DFT results

With r²SCAN+rVV10, we obtain for bcc SeF6 (space group Im-3m, no. 229) a ΔE_f of -1.78 eV/atom.

Calculations on the (10-14) surface plane of rhombohedral KIrS2 (space group R-3m, no. 166) with r²SCAN yield a surface energy per unit area of 0.58 J/m².

Calculations on the (10-10) surface of trigonal Te (space group P3121) with r²SCAN+rVV10 yield a surface energy per unit area of 0.23 J/m².

With HSE06, we obtain for orthorhombic BaB2Se4 (space group Cccm, no. 66) a theoretical E_g^dir of 2.67 eV and a theoretical band gap including spin-orbit coupling of 2.39 eV.

Calculations on Ba2CuScO4 (space group P4/mmm) with AFQMC on cohesion (against r²SCAN) yield an AFQMC correction to the cohesive energy of -0.16 eV/atom.

Calculations on the (221) surface plane of triclinic C12H7O3F (space group P-1, no. 2) with r²SCAN+rVV10 yield a surface energy per unit area of 0.18 J/m².

Calculations on monoclinic Li4B2O5 (space group C2/c, no. 15) with r²SCAN+rVV10 yield a ρ_calc of 2.25 g/cm³, a decomposition energy (negative if stable) of 46 meV atom⁻¹ and an atomization energy per atom of 5.49 eV/atom.

With r²SCAN+rVV10, we obtain for orthorhombic (ClOF2)(PF6) (space group Pna21, no. 33) a bulk modulus B_0 of 18 GPa.